DFT results

According to GGA-PBEsol, Ga2S2Te (I41md, tetragonal) (at 1 GPa) (remark: without LO-TO splitting) has a top optical phonon of 396 cm-1.
At the GW (G0W0 from PBEsol) level, Li2CdGeO4 (C2/m) shows a theoretical smallest direct gap of 3.951 eV.
According to GGA-PBEsol, ordered In0.5Al1.5O3 (R-3, rhombohedral) (R3 order with 12% unlike pairs) has a mean electron mass of 0.38 m_e.
Measurements on HfO2 (phase not stated) find an electronic permittivity of 4 (refractive index squared) and a refractive index of 1.95 (infrared). At the GGA-PBEsol level, HfO2 (hafnium dioxide) (Pbcn, orthorhombic) shows a lowest optical phonon at the zone centre (negative if imaginary) of 102.8 cm⁻¹, a mean electronic relative permittivity of 4.729 and a long-wavelength refractive index (mean over directions) of 2.175.
Measurements on LuAlO3 (orthorhombic, Pnma) find a static permittivity of 12 (film, accumulation capacitance). At the GGA-PBEsol level, LuAlO3 (lutetium orthoaluminate) (R3c, rhombohedral) (+0.8% biaxial strain in the (0001) plane) shows a static permittivity of 21.2.
At the optB88-vdW level, Ni3CoSi8 (Pm-3m, cubic) (+1.5% biaxial strain in the (001) plane) (remark: doubtful) shows a density of states within about 0.4 eV of the Fermi level of 0.181 states/eV per atom.
According to GGA-PBE, Ti2LuKO6 (Amm2, orthorhombic) has an energy of formation of -2.99 eV/atom.
According to GGA-PBEsol, ordered AlP0.4As0.6 (Imm2, orthorhombic) has an energy of formation of -0.49 eV/atom.
Measurements on unstrained Cr2O3 (R-3c) find an ordered moment of 2.76 μB (for Cr, extrapolated to 0 K). At the r2SCAN+rVV10 level, Cr2O3 (chromic oxide) (R-3c, rhombohedral) (+2% biaxial strain in the (10-10) plane) shows a largest spin moment on one atom of 2.806 μB.
According to LDA, SiIn (I-4m2, tetragonal) has a density of states within about 0.2 eV of the Fermi level of 0.467 states/eV per atom and a mean Fermi velocity of 10.51 10⁵ m/s.
At the GGA-PBEsol level, ordered Al0.5Ga0.5As (Pmn21, orthorhombic) shows a volume of 23.0 Å³/atom.
According to GGA-PBE, HfSi2O6 (C222, orthorhombic) (at 4 GPa) has a volume of 16.8 Å³/atom.